First-principles data

Q: What does HSE06 ΔSCF on r2SCAN+rVV10 geometries give for a C atom (in a molecule with no bond to the surface; bonded to 3 H and C; one of 4 alike) of intact adsorbed Si(OEt)4 on amorphous SiO$_{2}$ surface at a coverage of 4.1 Si-CH$_{3}$ groups per nm² (surface coverage 0.69 nm⁻²) (remark: its lab check passed, but had no case like this; one small patch, and a learned potential made the glass)?
A: The C 1s binding energy (referenced to the vacuum level of the adsorbate-free surface, calibrated to one measured line) is 289.33 eV.